DFT results

tetragonal FeAgI4 [I-4], neutral V_{Fe}, calculated in a cell of 30 atoms; SCAN+rVV10 (remark: not the ground state); net spin magnetization integrated over the cell: 19 μ_B; largest atomic spin magnetic moment: 3.656 μ_B
orthorhombic PtNb3Ta2 [Cmmm]; MACE-MPA-0 (machine-learned potential); Hill-averaged shear modulus GH: 56.15 GPa; polycrystalline Young's modulus (Hill): 154.3 GPa; maximum zone-centre phonon frequency ω_max of the modelled cell: 189.3 cm^-1; Poisson's ratio (Hill): 0.374; aggregate compressional wave velocity VP: 4.640 km s⁻¹; shear sound speed (polycrystalline): 2.079 km s⁻¹
TaMo3Se7Te [P3m1], neutral Mo vacancy (site 1 of 3), 36-atom cell; LDA; electronic density of states near the Fermi level (within about 0.4 eV): 0.404 states/eV per atom
tetragonal Ir2MgO6 [P42/mnm]; MACE-MPA-0 (machine-learned potential); average volume per atom: 11 A^3/atom
Zr3Pd4Ge2Si2 [C2/m], Ga substituting for Si, 1 in 6; HSE06 (remark: doubtful: it includes the strain energy of another functional's geometry); substitutional energy: 0.4 eV
trigonal RhBa2 [P-3m1]; PBEsol; average volume per atom: 39 A^3/atom
monoclinic Ag2Cr2SbS6 [C2/m]; SevenNet-l3i5 (machine-learned potential); softest optical mode frequency at q = 0 (negative if unstable): 26.35 cm^-1
cubic AuIrV6 [Pm-3], neutral B_{i}, 32-atom supercell, elemental reference states; rev-vdW-DF2 (remark: doubtful: it includes the strain energy of another functional's geometry); E_f: 1.7 eV
monoclinic In4Rb4Po3Te [Cm]; r2SCAN; mean nearest-neighbour (NN) distance of polonium for a coordination number of 2: 3.061 Å; mean nearest-neighbour (NN) distance of tellurium for a coordination number of 2: 2.993 Å
rhombohedral PtLa2Ba [R-3m]; r2SCAN; electronic density of states near the Fermi level (within about 0.2 eV): 1.429 states/eV per atom; mean Fermi speed: 1.821 10⁵ m/s
monoclinic Al2Zn2Au5(010) slab [C2/m], 4.4 Å thick film; GAM (remark: doubtful: it includes the strain energy of another functional's geometry); surface formation energy: 0.7 J m-2
hexagonal HgP2 [P63/mmc]; PBEsol; Hill-averaged shear modulus GH: 17.91 GPa; polycrystalline Young's modulus (Hill): 45.00 GPa; elastic constant C11: 114.7 GPa; elastic constant C12: 24.14 GPa; elastic constant C13: 13.01 GPa
rhombohedral VZr2Se6 [R-3], 2D sheet, 1 layer thick; rVV10; formation energy: -0.9 eV/atom
rhombohedral Co3Fe4Mn [R-3m], neutral V_{Mn}, 32-atom supercell, elemental reference states; SevenNet-0 (machine-learned potential); E_f: 0.9 eV
monoclinic VCl3 [C2/m], 2D sheet, 1 layer thick; LDA; work function: 5.9 eV
orthorhombic HfSc4Y [Amm2]; PBEsol; bulk modulus B: 60 GPa
monoclinic MnScF5 [C2/c], In_{Mn}, 1/4 substitution; r2SCAN+rVV10; net spin magnetization integrated over the cell: 16 μ_B; largest atomic spin magnetic moment: 4.360 μ_B
BaCo6As4 [I4/mmm], Sb substituting for As (4-fold site), 1 in 16; r2SCAN; unit cell dimension a: 3.800 Å; unit-cell parameter c: 24.01 Å; average nearest-neighbor distance at the 4-coordinate dopant site: 2.438 Å; volumetric strain based on volume per atom: 1.281 %
CeCo2Ge2 [I4/mmm]; r2SCAN (remark: doubtful); magnetic moment per atom: 0.1 μB per atom
Co2AgAl [P-6m2], (11-20) surface, 8.0 Å film; PBEsol; surface formation energy: 1.7 J m-2
tetragonal Pd12NbSc3 [P4/mmm], neutral V_{Sc} (site 1 of 2), calculated in a cell of 32 atoms; PBEsol; electronic density of states near the Fermi level (within about 0.4 eV): 0.611 states/eV per atom
MgZrPd2 [P4/mmm], (110) surface, 6.8 Å film; optB88-vdW; electronic density of states near the Fermi level (within about 0.2 eV): 0.519 states/eV per atom
La2Pd2Cu [Immm], neutral Cu vacancy, 40-atom cell; HISS; electronic density of states near the Fermi level (within about 0.4 eV): 0.577 states/eV per atom
Ta5Rh [Cmmm], (010) surface, 6.8 Å film; MS-PBEl; electronic density of states near the Fermi level (within about 0.2 eV): 0.995 states/eV per atom